We ran LDA on LaYAgCu in F-43m and found that its DOS near E_F (about ±0.4 eV) is 0.968 states/eV per atom.

We ran HISS on a (001)-oriented surface of Sr8Ag in I4/mmm (4.4 Å thick layer) and found that its computed electronic band gap is 0.0 eV.

We ran BLYP on pyrochlore iridate Lu2Ir2O7 and found that its DOS near E_F (about ±0.4 eV) is 0.459 states/eV per atom.

We ran r2SCAN on a (11-20)-oriented surface of Hf2ZrC2N in P-3m1 (6.5 Å thick layer) and found that its work function φ is 3.1 eV.

When the point defect Rh_V in A15 V3Au (1 out of 24) is calculated with HSE06, the DOS near E_F (about ±0.4 eV) is 0.792 states/eV per atom.

We ran HSE06 on cesium plutonyl chloride (Cs2PuO2Cl4) in C2/m and found that its maximum local spin moment is 1.667 μ_B.

We ran TM on Ba3Ta2O7 in I4/mmm and found that its DOS near E_F (about ±0.4 eV) is 0.266 states/eV per atom.

When the neutral point defect Bi_i in bismuth (Bi) in P63/mmc (32-atom host supercell) is calculated with r2SCAN, the largest displacement of a host atom is 0.456 Å.

We ran AM05 on a (11-20)-oriented surface of LiNbO3-type LiReO3 (7.6 Å thick layer) and found that its DOS near E_F (about ±0.2 eV) is 0.363 states/eV per atom.

We ran r2SCAN on a (110)-oriented surface of PtNi4 in I4/m (8.0 Å thick layer) and found that its avg. NN distance r_NN is 2.451 Å, its extent of the slab's atomic coordinates along the surface normal is 6.990 Å and its separation of the closest pair of atoms is 2.405 Å.

When a neutral La interstitial in MgLa9Sn2 in P4/mmm (24-atom cell, from the pure elements) is calculated with PBEsol, the E_f is 2.0 eV.

We ran HSE06 on the neutral point defect Ga_Te (next to 1 Au and 2 Ga) in AuGa5Te8 in P-42m (28-atom host supercell) and found that its computed widest DOS gap near the Fermi level E_F is 0.697 eV and its computed occupied-unoccupied gap is 0.000 eV.

We ran PET-OMat-S (machine-learned potential) on ZrTiCoPd in P4mm and found that its formation energy is -0.5 eV/atom.

We ran r2SCAN on the point defect Mn_Ti in TiTa4NbC6 in Pmm2 (1 out of 4) and found that its DOS near E_F (about ±0.4 eV) is 0.324 states/eV per atom, its spin polarization near the Fermi level is 5.83 %, its total spin moment per cell is 3.481 μ_B and its maximum local spin moment is 3.279 μ_B.

When NiAs-type PtSn is calculated with r2SCAN, the lattice constant a is 4.137 Å, the cell parameter along the c axis is 5.477 Å, the ρ_calc is 12.84 g/cm3, the avg. NN distance r_NN is 2.746 Å and the average nearest-neighbor distance around Pt (CN = 8) is 2.749 Å. Experimentally, it has a = 4.103, c = 5.428 Å (NiAs type) and a density of 13.18 g/cm³ (niggliite, nickeline group).

We ran PBEsol on a (11-20)-oriented surface of calcium zinc oxysulfide (CaZnOS) in P63mc (9.3 Å thick layer) and found that its ionisation energy is 5.2 eV.

When C substituting for O (5-fold site) in KBa3Ru2O9 in P-3m1 (1 in 18) is calculated with HSE12s (remark: not the ground state), the total spin moment per cell is 8 μ_B and the maximum local spin moment is 1.696 μ_B.

We ran r2SCAN on the neutral point defect V_Ga (site 1 of 3) in Co6Ga5Ge in Cmmm (36-atom host supercell) (remark: doubtful) and found that its DOS near E_F (about ±0.4 eV) is 0.461 states/eV per atom, its spin polarization near the Fermi level is 16.94 %, its total spin moment per cell is 5.661 μ_B and its maximum local spin moment is 0.960 μ_B.

When Ni5S7O in Cm is calculated with r2SCAN, the ρ_calc is 4.577 g/cm3, the avg. NN distance r_NN is 2.126 Å, the lattice constant a is 10.66 Å, the b is 6.405 Å, the cell parameter along the c axis is 5.733 Å and the lattice parameter β (conventional cell) is 98.40 °.

We ran r²SCAN+rVV10 on a sheet of BiAsSe3 in R3m (3 layers) and found that its avg. NN distance r_NN is 2.761 Å, its thickness excluding van der Waals radii is 25.84 Å and its average spacing between adjacent layers is 9.556 Å.

When Si substituting for C (next to 3 Ta and 3 Zr) in Zr2TaC2N in P3m1 (1 in 8) is calculated with SCAN+rVV10 (remark: doubtful: it includes the strain energy of another functional's geometry), the substitutional energy is 3.3 eV.

We ran PBEsol on the point defect N_O (next to 4 Cd) in ordered Mg0.2Cd0.8O in I-4 (1 out of 20) and found that its total spin moment per cell is 1.074 μ_B and its maximum local spin moment is 0.395 μ_B.

When Ba3SrAg4As2Sb2 in Cm is calculated with r2SCAN, the formation energy is -0.9 eV/atom.

We ran WC on the point defect Hg_Al in WMo2Al in Fm-3m (25% Hg doping) and found that its DOS near E_F (about ±0.4 eV) is 0.792 states/eV per atom.